## La2Pd4ZnSn3 in P-4m2
r2SCAN results
real part of the relative permittivity at 633 nm: -3.3
Im(ε) at 633 nm: 13